First-principles data

ωB97M-V/SMD//B3LYP-D4 with no outer waters predicts that aqueous [WO4]²⁻ (tetrahedral, singlet) has a HOMO energy level (E_HOMO) of -9.658 eV, a LUMO energy (may be a diffuse state) of 1.085 eV, a ΔE_solv (continuum model) of -933.3 kJ/mol and a magnitude of the dipole moment with the center of mass as origin of 0.00 D.

ωB97M-V/SMD//B3LYP-D4 with no outer waters gives aqueous [HfF2(OH)4]²⁻ (octahedral, singlet) a HOMO energy level (E_HOMO) of -9.946 eV, a LUMO energy (may be a diffuse state) of 0.921 eV, a ΔE_solv (continuum model) of -897.0 kJ/mol and a magnitude of the dipole moment with the center of mass as origin of 4.30 D.

ωB97M-V/SMD//B3LYP-D4 with no outer waters predicts that Ge(C2O4)(OH)4²⁻ (aq) (octahedral, singlet, ligand bound by 2 carboxyl O; ligand, in any protonation state: oxalate) has a HOMO energy level (E_HOMO) of -9.848 eV, a LUMO energy (may be a diffuse state) of 0.848 eV, a ΔE_solv (continuum model) of -823.4 kJ/mol and a magnitude of the dipole moment with the center of mass as origin of 8.34 D.

ωB97M-V/SMD//B3LYP-D4 with no outer waters predicts that aqueous-phase [Pt(NH2OH)(H2O)3]2+ (square planar, singlet, ligand bound by 1 amine N, protonated at O on N; ligand, in any protonation state: hydroxylamine) has a HOMO energy level (E_HOMO) of -10.201 eV, a LUMO energy (may be a diffuse state) of 0.258 eV, a ΔE_solv (continuum model) of -955.7 kJ/mol and a magnitude of the dipole moment with the center of mass as origin of 4.87 D.

ωB97M-V/SMD//B3LYP-D4 with no outer waters gives [Mn(C4H4O6)(H2O)3] dissolved in water (octahedral, sextet, ligand bound by 1 alcohol OH and 2 carboxyl O, protonated at alcohol O and coordinated alcohol O; ligand, in any protonation state: L-tartrate) a HOMO energy level (E_HOMO) of -9.074 eV, a LUMO energy (may be a diffuse state) of 0.516 eV, a ΔE_solv (continuum model) of -312.6 kJ/mol and a dipole magnitude of 26.74 D.

ωB97M-V/SMD//B3LYP-D4 with no outer waters gives aqueous [SiF3(OH)2]⁻ (trigonal bipyramidal, singlet) a HOMO energy level (E_HOMO) of -11.315 eV, a LUMO energy (may be a diffuse state) of 0.819 eV, a ΔE_solv (continuum model) of -257.2 kJ/mol and a magnitude of the dipole moment with the center of mass as origin of 3.74 D.

ωB97M-V/SMD//B3LYP-D4 with no outer waters gives the aqueous species VF6⁻ (six-coordinate octahedral, total spin 0) a HOMO energy level (E_HOMO) of -13.210 eV, a LUMO energy (may be a diffuse state) of -2.510 eV, a ΔE_solv (continuum model) of -196.4 kJ/mol and a magnitude of the dipole moment with the center of mass as origin of 0.00 D.

ωB97M-V/SMD//B3LYP-D4 with no outer waters predicts that aqueous [ReO2Cl2(OH)(H2O)] (distorted octahedral, singlet) has a HOMO energy level (E_HOMO) of -10.560 eV, a LUMO energy (may be a diffuse state) of -1.972 eV, a ΔE_solv (continuum model) of -65.9 kJ/mol and a dipole magnitude of 6.67 D.

ωB97M-V/SMD//B3LYP-D4 with no outer waters gives the aqueous [In(C3H4N2)2(H2O)4]³⁺ ion (octahedral, singlet, ligand bound by 2 ring N, protonated at ring N ×2; ligand, in any protonation state: imidazole) a HOMO energy level (E_HOMO) of -9.671 eV, a LUMO energy (may be a diffuse state) of 0.139 eV, a ΔE_solv (continuum model) of -1611.7 kJ/mol and a magnitude of the dipole moment with the center of mass as origin of 3.18 D.

ωB97M-V/SMD//B3LYP-D4 with no outer waters predicts that aqueous H2CO3 (singlet, protonated at O ×2; ligand, in any protonation state: carbonate) has a HOMO energy level (E_HOMO) of -11.408 eV, a LUMO energy (may be a diffuse state) of 0.817 eV, a ΔE_solv (continuum model) of -45.3 kJ/mol and a dipole magnitude of 4.69 D.

ωB97M-V/SMD//B3LYP-D4 with no outer waters gives aqueous-phase [Sn(C2H3N3)(H2O)3]2+ (distorted seesaw, singlet, ligand bound by 1 ring N, protonated at ring N; ligand, in any protonation state: 1,2,4-triazole) a HOMO energy level (E_HOMO) of -10.457 eV, a LUMO energy (may be a diffuse state) of 0.276 eV, a ΔE_solv (continuum model) of -902.3 kJ/mol and a magnitude of the dipole moment with the center of mass as origin of 11.77 D.

ωB97M-V/SMD//B3LYP-D4 with no outer waters gives the aqueous [Pt(C3H4N2)(OH)(H2O)2]⁺ ion (square planar, singlet, ligand bound by 1 ring N, protonated at ring N; ligand, in any protonation state: pyrazole) a HOMO energy level (E_HOMO) of -9.295 eV, a LUMO energy (may be a diffuse state) of 0.539 eV, a ΔE_solv (continuum model) of -291.4 kJ/mol and a magnitude of the dipole moment with the center of mass as origin of 5.71 D.